First-principles data

## InNi2Al in P4/mmm
SevenNet-l3i5 (machine-learned potential) results
E<sub>form</sub>: -0.41 eV per atom